Calculated properties

HfNb2Sn (P21/m), (010) surface, 7.2 Å film by SCAN+rVV10 (remark: doubtful: it includes the strain energy of another functional's geometry) => E_surf 2.32 J/m^2
Mg3Sc4Ru intermetallic (P4/mmm), (110) face, 11.4 Å thick film by DFT (r2SCAN) => E_surf 1.33 J/m^2
Mg6CuZn (I4/mmm), (100) surface, 11.0 Å film by DFT (r2SCAN) => E_surf 0.84 J/m^2
Y3Sc2AlN6 (yttrium scandium aluminum nitride) (C2/m), (010) face, 14.7 Å thick film by r²SCAN+rVV10 => E_surf 2.63 J/m^2
ScAl2 intermetallic (P63/mmc), (10-10) face, 4.6 Å thick film by HISS (remark: doubtful: it includes the strain energy of another functional's geometry) => E_surf 1.39 J/m^2
MnCoGe (manganese cobalt germanide) (P63/mmc), (11-20) face, 8.0 Å thick film by PET-OMat-S (machine-learned potential) => E_surf 1.56 J/m^2
Hg3S2Se(010) slab (Cmc21), 10.9 Å thick film by DFT (r2SCAN) => E_surf 0.19 J/m^2
hexagonal Cr2N(10-10) slab, 16.3 Å thick film by hybrid DFT (HSE06) (remark: doubtful: it includes the strain energy of another functional's geometry) => E_surf 2.36 J/m^2
LaRhGe (lanthanum rhodium germanide) (P63/mmc), (11-20) face, 8.5 Å thick film by r²SCAN+SOC (remark: doubtful: it includes the strain energy of another functional's geometry) => E_surf 1.24 J/m^2
NiHfAs2 (nickel hafnium arsenide) (Pnma), (001) face, 19.4 Å thick film by DFT (r2SCAN) => E_surf 1.30 J/m^2
CuGeSiP3 (Cm), (010) surface, 7.5 Å film by DFT (PBEsol) => E_surf 0.89 J/m^2
La6Ag2Zn (P-3m1), (11-20) surface, 10.9 Å film by SG4 (remark: doubtful: it includes the strain energy of another functional's geometry) => E_surf 0.79 J/m^2
Ga2Te5 (gallium telluride) (I4/m), (101) face, 10.3 Å thick film by N12-SX (remark: doubtful: it includes the strain energy of another functional's geometry) => E_surf 0.23 J/m^2
CsMgInAs2 (cesium magnesium indium arsenide) (C2/m), (010) face, 4.4 Å thick film by DFT (PBEsol) => E_surf 0.43 J/m^2
USb (Fm-3m), (001) surface, 9.1 Å film by PBEsol+SOC => E_surf 0.88 J/m^2
Cu5Al2Si (copper aluminum silicide) (I4/mmm), (100) face, 9.4 Å thick film by r²SCAN+D4 => E_surf 1.68 J/m^2
NaLi2LaP2 (sodium lithium lanthanum phosphide) (P-3m1), (11-20) face, 4.3 Å thick film by PET-OMat-S+D3(BJ) (machine-learned potential) => E_surf 0.99 J/m^2
Sc2TiO5 (Cmcm), (010) surface, 10.2 Å film by DFT (r2SCAN) => E_surf 1.23 J/m^2
BaOsCoO6 (P312), (11-20) surface, 5.1 Å film by MACE-MPA-0 (machine-learned potential) => E_surf 0.49 J/m^2
tetragonal U3Si(101) slab, 9.7 Å thick film by MS-B86bl (remark: doubtful: it includes the strain energy of another functional's geometry) => E_surf 1.79 J/m^2
Rb2SnZn2Te4 (rubidium tin zinc telluride) (C2/m), (010) face, 4.4 Å thick film by PET-MAD-S 1.6 (machine-learned potential) => E_surf 0.24 J/m^2
Tl2HgBr4 (C2/m), (110) surface, 8.4 Å film by DFT (PBEsol) => E_surf 0.12 J/m^2
Mg3Hf2TaN6 (magnesium hafnium tantalum nitride) (C2/m), (100) face, 6.6 Å thick film by r²SCAN+SOC (remark: doubtful: it includes the strain energy of another functional's geometry) => E_surf 1.36 J/m^2
perovskite NaOsO3(100) slab, 5.4 Å thick film by r²SCAN+rVV10 (remark: doubtful: it includes the strain energy of another functional's geometry) => E_surf 1.39 J/m^2
Pb2Sn4S3Se3 (P2/m), (110) surface, 7.2 Å film by DFT-LDA (remark: doubtful: it includes the strain energy of another functional's geometry) => E_surf 0.45 J/m^2
NiZn13 (C2/m), (110) surface, 12.0 Å film by BEEF-vdW (remark: doubtful: it includes the strain energy of another functional's geometry) => E_surf 0.67 J/m^2
RuCo2Al intermetallic (Fm-3m), (110) face, 6.1 Å thick film by PET-OMat-S (machine-learned potential) => E_surf 1.98 J/m^2
Sc4Co2Cu intermetallic (R-3m), (0001) face, 14.1 Å thick film by DFT (r2SCAN) => E_surf 1.12 J/m^2
Ta4Mo3 intermetallic (R-3m), (0001) face, 19.6 Å thick film by SevenNet-l3i5 (machine-learned potential) => E_surf 2.61 J/m^2
Ni3Au2In2 intermetallic (R-3m), (0001) face, 20.0 Å thick film by MACE-MPA-0 (machine-learned potential) => E_surf 1.03 J/m^2
ScRu2CoGa4 (R-3m), (11-20) surface, 8.5 Å film by PET-OMat-S (machine-learned potential) => E_surf 1.25 J/m^2
Ir8Pd (I4/mmm), (001) surface, 7.7 Å film by BEEF-vdW (remark: doubtful: it includes the strain energy of another functional's geometry) => E_surf 2.74 J/m^2